Calculated properties

* CrSn2O12P2 (space group Pbcn): HSE06 hybrid DFT computed band gap 3.56 eV